Calculated properties

1. V_Si defect near SiO2-covered Si(001) (model 3), 3.3 Å into the Si from interface 2, at a site bonded to 4 Si: HISS (remark: one site in one model; a metastable level in HSE06; a nearby site is lower; a lower state of another sort isn't counted; the defect moves or rebonds away from this site; includes a wider rearrangement of the stack; the same calculation in HSE06 missed its lab check) transition level above valence band of Si (0/-2) 1.18 eV, transition level above valence band of Si (-1/-2) 0.92 eV
2. Mg-doped Σ9 (114)[1-10] symmetric tilt grain boundary in bcc Mo, one solute atom per 0.84 nm²: r2SCAN (remark: only its sign was checked against measurements) Rice-Wang change in the work of separation per solute atom (negative if embrittling) (solute at its most stable site on either fracture surface) -0.98 eV, change in the work of separation per area (solute at its most stable site on either fracture surface) -0.19 J/m²
3. gas-phase dissociative electron attachment e⁻ + InMe2(SiCl3) → InMe(SiCl3) + CH3⁻: r²SCAN-D4//ωB97X-D3(BJ) (remark: not checked against measurements) thermochemical threshold energy at 0 K 2.52 eV
4. alpha-quartz silica, oxygen self-interstitial paired with arsenic incorporated on the silicon sublattice, charge -1, atom: Si with 5 O at 1.67 to 1.87 Å, 1.7 Å from the defect: PBEsol ΔSCF on r²SCAN geometries (remark: such values missed their lab check; the frozen core may make Si's shifts 10 to 20% too large) core-level Si 2p binding-energy shift (relative to the perfect crystal) -1.54 eV
5. single Cu adatom on the Cu_0.75Ni_0.25 surface alloy on Cu(111) (alloyed in the top layer only): r²SCAN+rVV10 (remark: the added element's arrangement is assumed) distance to the nearest Cu atom (at the easiest hop's saddle) 2.29 Å, height above the clean surface's outermost atom (at the easiest hop's saddle) 1.78 Å, Bader charge (at the easiest hop's saddle) 0.07 e, magnitude of its Hirshfeld spin moment (at the easiest hop's saddle) 0.00 μB
6. B_i at the t-MoSi2(110)/3C-SiC(111) CSL interface (Si-terminated SiC), one solute atom per 0.71 nm², matched at 4:9 surface cells, rotated by 0.1°, SiC strained by -2% and -2.3%: r2SCAN (remark: not checked against measurements; an idealized interface, with no sites tried inside the SiC) segregation energy from an interstitial site in bulk MoSi2 (negative if bound) (most stable site) -1.87 eV
7. CuAl2 (I4/mcm), free-standing 0.8 nm diameter [110] nanowire, 30 atoms per repeat, as Al20Cu10: PBEsol on rescaled r²SCAN geometries density of states at the Fermi level 0.511 states/(eV atom)
8. (0001)-oriented α-Al2O3 with a hydroxylated surface (15.3 bridging OH sites/nm²), band of the O-H stretch of hydrogen-bonded OH bonded to two Al and Hf (2 modes per cell) at the reacting site before the step O-HfCl3* + H2O → O-HfCl2(OH)* + HCl (earlier: HfCl4 binds at O-H and loses Cl as HCl), 1.4 nm² cell: r²SCAN+rVV10 (remark: not checked against measurements) infrared intensity (per cell, field normal to the surface) 12 km/mol
9. amorphous SiCN:H dielectric whose H atomic fraction is 39% (represented by Si36N22C28H54), reaction Si-C + NH3 → Si-NH2 + H-C of one molecule with one Si-C bond, at one 1.85 Å bond picked as typical, with the attacked Si bonded to 1 H, 1 N and 2 C, and the leaving C to 1 H and 3 Si at angles of 106°, 110° and 116° to the bond, with the molecule beside it, before it reacts: r²SCAN+rVV10 (remark: the glass is a bond-switching model) Bader charge of the attacked Si 2.83 e, Bader charge of the leaving C -2.13 e, Bader charge of the molecule's N -1.21 e, Bader charge of the transferred H 0.38 e
10. thermal atomic layer deposition of iridium on Ir(111) from iridium acetylacetonate (Ir(acac)3) and N2O, doses: 10 Pa for 2 s then 100 Pa for 10 s, with 5 s purges, acac: acetylacetonate: a mean-field microkinetic model on optB88-vdW//rev-vdW-DF2 (worse than guessing on published processes) (remark: this model missed its lab check; the model has no sink for the precursor's carbon, so any that stays limits growth; self-limited growth, with solid C favoured) net Ir growth per cycle (200 °C) 0.33 atoms/nm²
11. free-standing (001) slab of polar orthorhombic (Pca21) ZrO2 with 6 cation layers, polar axis c, with 3 H2O taken up on each face per 27 Å² cell, faces named by its polarization as cut: one-shot HSE06 on r²SCAN+rVV10 orbitals and geometries (remark: not checked against measurements; the film left that phase as it relaxed, and what it became depends on the search) excess energy per surface area (mean of both faces, relative to the crystal and free H2O at 0 K) -0.424 J/m², energy relative to the bulk monoclinic (P21/c) phase and free H2O at 0 K -55.2 meV per cation
12. Cl-terminated Si0.5Ge0.5(100)-(2×1) surface with one Cl per dimer atom, etch step (*Si)2GeCl2 + Cl(g) → (*Si)GeCl3 + *Si• (Cl• breaking the Ge-Si back bond, from the Ge side; once the site has reacted with 1 Cl2), at a site where one Ge atom starts bonded to Cl at 2.14, Cl at 2.24, Si at 2.37, Si at 2.46 Å, 1.22 nm² cell: RPBE//r²SCAN+rVV10 (remark: r2SCAN+rVV10 missed its lab check on barriers; includes the strain of a crowded layer; its electronic state is in doubt; one random arrangement of the alloy; semilocal DFT tends to lower or remove radicals' barriers; the etchant has already bound at the start; the path was followed in a higher electronic state; the saddle may be that of another motion) activation barrier (from the start of the path) 0.05 eV